## initially clean (10-10) surface of AlN after 1.1 N per nm² have each been replaced by 3 Br, removal of one surface atom as AlBr3(g), 0.93 nm² surface cell
r2SCAN+rVV10 results
remark: not checked against measurements; an upper bound
removal energy (at the easiest site found, with any ligands taken from the surface): 7.22 eV

## gaseous SiOI2, name: diiodooxosilicon
ωB97M-V//ωB97X-D3(BJ) results
O 2p share of the orbital emptied by vertical ionization: 63 %
I 5p share of the orbital emptied by vertical ionization: 35 %
root-mean-square radius of the orbital emptied by vertical ionization: 2.1 Å

## monoclinic gallium oxide, silicon replacing gallium, charge +1, at a 4-fold site of Ga, Cs symmetry, local vibrational mode: the 3rd highest of 4
r²SCAN results
remark: its lab check passed, but had no case like this; may lie within the host's longitudinal optical band
isotope shift of the harmonic wavenumber (³⁰Si in place of ²⁸Si at the defect's Si): -8.4 cm-1

## amorphous GaZnO_x (Ga/Zn = 2/1), Ga atom (neighbours O at 1.84, 1.90 and 1.91 Å; nearest metal Ga at 2.82 Å; 1.92 Å from the defect) with the most spin in its sphere at an O vacancy holding one H (charge 0; as H on metal; the missing O was bonded to 3 Ga; nearest metals Ga at 1.7 Å, Ga at 1.9 Å, Ga at 2.2 Å, Zn at 3.1 Å and Ga at 3.1 Å)
HSE06 on r2SCAN geometries results
remark: not checked against measurements; a learned potential made the glass; this method's Ga and In couplings were 30 to 70% too small in two measured radicals; the isotropic part lacks core polarization; this form is never the stable one in HSE06
isotropic ⁶⁹Ga hyperfine coupling: 2484 MHz
principal ⁶⁹Ga hyperfine value (smallest in size): 2414 MHz
principal ⁶⁹Ga hyperfine value (middle in size): 2414 MHz
principal ⁶⁹Ga hyperfine value (largest in size): 2623 MHz

## wurtzite GaN with Zn on 16.7% of the cation sites and Ta on 8.33% of the cation sites, stress-free, one quasi-random Ga36Zn8Ta4N48 cell, uniform polarization reversal through the layered hexagonal structure
r2SCAN+rVV10 results
volume per cation site (at the transition state): 22.60 Å³
c/a ratio (at the transition state): 1.391
theoretical band gap (at the transition state): 1.64 eV

## Si0.5Ge0.5(100)-(2×1), with one H on each dimer atom, N atom (in F2N; bonded to 2 F, and to Ge of the surface) of reacted NF3 (split into F2N (on Ge) and F (on Si)), coverage 0.82 per nm²
HSE06 ΔSCF on r2SCAN+rVV10 geometries results
remark: not checked against measurements; one random arrangement of the alloy; other products may be lower; less sure, as electrons probably drifted into a level that the hole pulls down
core-level N 1s binding-energy shift (relative to N bonded to 3 F in gaseous NF3): -7.87 eV

## hydroxylated α-Al2O3(0001) with 15.3 bridging OH/nm², reaction O-H* + SiPh(OMe)3 → O-SiPh(OMe)2* + MeOH (first ligand exchange), 1.37 nm² surface cell
rev-vdW-DF2//r2SCAN+rVV10 results
remark: r2SCAN+rVV10 missed its lab check on barriers; a higher saddle may lie on the way
activation barrier (from the adsorbed state): 1.26 eV
transition-state energy (relative to the separated reactants): 0.25 eV
reverse barrier (from the adsorbed products): 1.44 eV
overall barrier (largest rise from any state to a later one, desorption included): 1.26 eV

## gaseous SiF2Br2, name: dibromodifluorosilane
ωB97M-V//ωB97X-D3(BJ) results
vertical ionization energy: 11.35 eV
adiabatic ionization energy: 10.93 eV